First-principles data

With r²SCAN+rVV10 shifted to the HSE06 gap, we obtain for C18H16N14O2Zn (P-1) an energy at which direct absorption first reaches 1 per micrometre of 4.04 eV, a calculated absorption edge offset above Eg of 0.04 eV, an energy at which direct absorption first reaches 10 per micrometre of 4.14 eV, an α at 589 nm (direct transitions only) of 0.00 per μm and a maximum theoretical PV efficiency for a 0.5-micrometer-thick absorber (direct absorption only) of 0.0 %.